r²SCAN+rVV10 predicts that the rubidium beryllium hafnium selenide Rb$_2$BeHfSe$_4$ in Fddd has a mean Bader charge (Rb) of 0.83 e, a mean Bader charge (Be) of 1.61 e, a mean Bader charge (Hf) of 1.90 e and a mean Bader charge (Se) of -1.30 e.
r2SCAN meta-GGA gives the lanthanum rhodium tin phosphide La$_2$Rh$_4$SnP$_3$ in P-4m2 a mean Bader charge (La) of 1.58 e, a mean Bader charge (Rh) of -0.52 e, a mean Bader charge (Sn) of 0.52 e and a mean Bader charge (P) of -0.53 e.
r²SCAN+U predicts that Cu$_2$Ba$_2$Te$_4$O$_{11}$Br$_2$ in P-1 has a mean Bader charge (Ba) of 1.67 e, a mean Bader charge (Cu) of 1.23 e, a mean Bader charge (Te) of 2.32 e, a mean Bader charge (Br) of -0.71 e and a mean Bader charge (O) of -1.24 e.
r²SCAN+rVV10 predicts that the chromium ruthenium antimonide CrRuSb$_6$ in C2/m has a mean Bader charge (Cr) of 0.72 e, a mean Bader charge (Ru) of -0.48 e and a mean Bader charge (Sb) of -0.04 e.
r2SCAN meta-GGA gives the chromium aluminum boride Cr$_2$AlB$_2$ in Cmmm a mean Bader charge (Cr) of 0.39 e, a mean Bader charge (Al) of 1.60 e and a mean Bader charge (B) of -1.19 e.
r²SCAN+rVV10 gives SiSe$_2$ (silicon diselenide) in P2$_1$/c a mean Bader charge (Si) of 2.22 e and a mean Bader charge (Se) of -1.11 e.
r2SCAN meta-GGA gives Al$_4$GeS$_4$ in Pa-3 a mean Bader charge (Al) of 2.16 e, a mean Bader charge (Ge) of -2.22 e and a mean Bader charge (S) of -1.61 e.
r2SCAN meta-GGA gives Pa$_3$N$_4$Se in P4/mmm a mean Bader charge (Pa) of 2.45 e, a mean Bader charge (N) of -1.54 e and a mean Bader charge (Se) of -1.20 e.
r2SCAN meta-GGA gives α-sodium iridate a mean Bader charge (Na) of 0.87 e, a mean Bader charge (Ir) of 1.64 e and a mean Bader charge (O) of -1.13 e.
r²SCAN+U gives CoSrP$_2$O$_7$ in P2$_1$/c a mean Bader charge (Sr) of 1.71 e, a mean Bader charge (Co) of 1.46 e, a mean Bader charge (P) of 3.88 e and a mean Bader charge (O) of -1.56 e.
r2SCAN meta-GGA gives the barium platinum boride BaPt$_4$B in P6/mmm a mean Bader charge (Ba) of 1.33 e, a mean Bader charge (Pt) of -0.41 e and a mean Bader charge (B) of 0.30 e.
r2SCAN meta-GGA predicts that the Mg-Ti-Rh-Ga compound Mg$_2$TiRh$_4$Ga in P4/mmm has a mean Bader charge (Mg) of 1.60 e, a mean Bader charge (Ti) of 1.52 e, a mean Bader charge (Rh) of -1.28 e and a mean Bader charge (Ga) of 0.41 e.